Ru(0001)-p(2×2)-O (θ = 1/4, hcp sites), surface Ru atom (bonded to O and 9 Ru, and to O of the adsorbate; 1.1 Å below the adsorbate-free surface's top heavy atom; one of 2 alike) beside intact adsorbed hexafluoroacetylacetone (enol), coverage 0.99 per nm² / RPBE ΔSCF on r2SCAN+rVV10 geometries (remark: its lab check passed, but had no case like this) / Ru 3d5/2 BE (vs. E_F, one-point calibration to experiment): 280.20 eV / XPS chemical shift of Ru 3d5/2 from the substrate component: 0.20 eV